Computed values

[r²SCAN] O1 Ti6 in P3̄1c: electrical resistivity due to phonon scattering at 300 K in the direction of highest conductivity (r²SCAN plus any spin-orbit coupling correction) = 88.40 μΩ cm